Simulation summary

[HSE06 hybrid DFT] BaThV2O8 (I-4m2): calculated direct gap Eg^dir = 4.52 eV, calculated electronic band gap Eg with SOC included = 4.45 eV
[r2SCAN meta-GGA] Sc2CuGa8 (113) (P4/mmm): work function Φ = 4.3 eV